Formula & Symmetry & System & Method & Result \\
\hline
Pd$_5$In & R32, rhombohedral & keeping the Ag$_5$In lattice & PBEsol & ρ × λ parallel to the c axis 21.18 10⁻¹⁶ Ω m² \\
CaGeC & P4/nmm, tetragonal & - & SOGGA & ρ × λ parallel to the c axis 32.89 10⁻¹⁶ Ω m² \\
SrCa$_2$Cd & P4mm, tetragonal & - & BLYP & ρ × λ parallel to the c axis 18.56 10⁻¹⁶ Ω m² \\
SrAu$_2$AgZn$_2$ & P$\bar{3}$m1, trigonal & - & r2SCAN & ρ × λ parallel to the c axis 26.81 10⁻¹⁶ Ω m² \\
SrCuIrGe$_2$ & I$\bar{4}$m2, tetragonal & - & r2SCAN & ρ × λ parallel to the c axis 15.41 10⁻¹⁶ Ω m² \\
CaMg3La2 & P4/mmm & - & optPBE-vdW & ρ × λ parallel to the c axis 24.37 10⁻¹⁶ Ω m² \\
TiAgCu2 & I4/mmm & on the lattice of TiRhCu2 & r2SCAN & ρ × λ parallel to the c axis 34.72 10⁻¹⁶ Ω m² \\
Nb$_2$Co & I4/mcm, tetragonal & - & r2SCAN & ρ × λ parallel to the c axis 11.63 10⁻¹⁶ Ω m² \\
MgYIr$_2$Ga$_2$ & P$\bar{3}$m1, trigonal & - & r2SCAN & ρ × λ parallel to the c axis 68.99 10⁻¹⁶ Ω m² \\
PtAl$_4$ & R$\bar{3}$m, rhombohedral & - & PBEsol & ρ × λ parallel to the c axis 7.570 10⁻¹⁶ Ω m² \\
HfZr$_3$Zn$_2$ & P4mm, tetragonal & keeping the HfZr$_3$Au$_2$ lattice & PBEsol & ρ × λ parallel to the c axis 18.07 10⁻¹⁶ Ω m² \\
BaLaCa2Pt & P4/mmm & on the lattice of BaSrCa2Pt & r2SCAN & ρ × λ parallel to the c axis 23.24 10⁻¹⁶ Ω m² \\
ScHf$_2$Ir$_3$ & P4/mmm, tetragonal & - & r2SCAN & ρ × λ parallel to the c axis 7.252 10⁻¹⁶ Ω m² \\
WMo$_2$ & P4/mmm, tetragonal & keeping the TaMo$_2$ lattice & PBEsol & ρ × λ parallel to the c axis 6.917 10⁻¹⁶ Ω m² \\
TiAu$_5$ & P$\bar{6}$2m, hexagonal & - & PBEsol & ρ × λ parallel to the c axis 8.526 10⁻¹⁶ Ω m²; Poisson's ratio (Hill) 0.383; polycrystalline longitudinal sound velocity 3.698 km s⁻¹; polycrystalline transverse sound velocity 1.612 km s⁻¹; Debye temperature Θ$_D$ from the average sound velocity 212.2 K \\
Y$_3$Mg$_2$Al & P4/mmm, tetragonal & - & r2SCAN & ρ × λ parallel to the c axis 23.99 10⁻¹⁶ Ω m² \\
PtGaAgZn & P4mm, tetragonal & - & r2SCAN & ρ × λ parallel to the c axis 10.44 10⁻¹⁶ Ω m² \\
V$_2$Mo$_3$ & R$\bar{3}$m, rhombohedral & - & r2SCAN & ρ × λ parallel to the c axis 8.859 10⁻¹⁶ Ω m² \\
BaCu$_2$BP & I4mm, tetragonal & - & r2SCAN & ρ × λ parallel to the c axis 37.63 10⁻¹⁶ Ω m² \\
MgScSn$_2$ & P4/mmm, tetragonal & - & r2SCAN & ρ × λ parallel to the c axis 13.08 10⁻¹⁶ Ω m² \\
Ca$_3$CuSn$_2$ & P4/mmm, tetragonal & - & r2SCAN & ρ × λ parallel to the c axis 39.15 10⁻¹⁶ Ω m² \\
Zr$_2$Ge & P4/nmm, tetragonal & - & r2SCAN & ρ × λ parallel to the c axis 21.39 10⁻¹⁶ Ω m² \\
YCo$_3$B$_2$ & P6/mmm, hexagonal & - & PBEsol & ρ × λ parallel to the c axis 4.650 10⁻¹⁶ Ω m² \\
LaPtGa & P6$_3$/mmc, hexagonal & - & r2SCAN & ρ × λ parallel to the c axis 10.98 10⁻¹⁶ Ω m² \\
Mg$_2$Ga & P4/nmm, tetragonal & keeping the Mg$_2$Si lattice & r2SCAN & ρ × λ parallel to the c axis 18.23 10⁻¹⁶ Ω m² \\
AgInSn & I4mm, tetragonal & - & PBEsol & ρ × λ parallel to the c axis 9.385 10⁻¹⁶ Ω m²; Poisson's ratio (Hill) 0.452; polycrystalline longitudinal sound velocity 2.913 km s⁻¹; polycrystalline transverse sound velocity 0.865 km s⁻¹; Debye temperature Θ$_D$ from the average sound velocity 104.4 K \\
LaHfPd$_2$Ga$_2$ & P$\bar{3}$m1, trigonal & - & PBEsol & ρ × λ parallel to the c axis 13.95 10⁻¹⁶ Ω m² \\
LaZn$_3$Ga & I4mm, tetragonal & - & r2SCAN & ρ × λ parallel to the c axis 13.14 10⁻¹⁶ Ω m² \\
SrCu$_2$ & I4$_1$/amd, tetragonal & - & r2SCAN & ρ × λ parallel to the c axis 11.14 10⁻¹⁶ Ω m² \\
ScIr3B2 & P6/mmm & - & r2SCAN & ρ × λ parallel to the c axis 15.49 10⁻¹⁶ Ω m² \\
BaAl$_5$ & P6/mmm, hexagonal & keeping the BaGa$_5$ lattice & r2SCAN & ρ × λ parallel to the c axis 30.12 10⁻¹⁶ Ω m² \\
La2Al2S & R-3m & on the lattice of La2Al2Se & r2SCAN & ρ × λ parallel to the c axis 27.35 10⁻¹⁶ Ω m² \\